crystal; symmetry; method; remark; enthalpy of formation [eV atom⁻¹]
trigonal SrAgCu2Sb2; P-3m1; r²SCAN+SOC; doubtful: it includes the strain energy of another functional's geometry; -0.4
hexagonal MnNiSn; P6_3/mmc; HSE06; doubtful: it includes the strain energy of another functional's geometry; -0.2